First-principles data

Pd3(AsO4)2 in P-1, no. 2 / r²SCAN / phonon free energy at 50 K 71 meV/atom / phonon free energy at 100 K 69 meV/atom / phonon free energy at 200 K 59 meV/atom / phonon free energy at 298 K 41 meV/atom / phonon free energy at 600 K -47 meV/atom / phonon free energy at 1000 K -219 meV/atom